* rubidium tetrafluoroborate [Pnma, #62]: DFT-r2SCAN quadrupole coupling size (B) 0.129 MHz, highest NQR line (B) 0.070 MHz
* AlTa4Se8 [F-43m]: DFT-r2SCAN mean Bader charge (Al) 2.19 e, mean Bader charge (Ta) 1.51 e, mean Bader charge (Se) -1.03 e